Q: What does r2SCAN+rVV10 give for CoLaSi [P4/nmm, tetragonal]?
A: The E_form is -0.65 eV atom⁻¹.

Task: estimate the r2SCAN+rVV10 result for Sn4Ir4Ba3 [I-43m, cubic].
Answer: E_form -0.56 eV atom⁻¹

Q: What does r2SCAN+rVV10 give for lutetium oxychloride [P4/nmm, tetragonal]?
A: The E_form is -3.41 eV atom⁻¹.
Experiment gives LuOCl (phase not stated) a formation enthalpy of -227 kcal/mol (298 K).

Task: estimate the r2SCAN+rVV10 result for MgNaAs [P4/nmm, tetragonal].
Answer: E_form -0.78 eV atom⁻¹

Q: What does r2SCAN+rVV10 give for Th2CrN3 [Immm, orthorhombic]?
A: The E_form is -1.68 eV atom⁻¹.

Q: What does r2SCAN give for kravtsovite (Ag2PdS)?
A: The E_form is -0.20 eV atom⁻¹.

Q: What does r2SCAN give for Zn2BaSi2O7 [Cmcm, orthorhombic]?
A: The E_form is -2.68 eV atom⁻¹.

Q: What does r2SCAN+rVV10 give for magnesium thioaluminate [Fd-3m, cubic]?
A: The E_form is -1.40 eV atom⁻¹.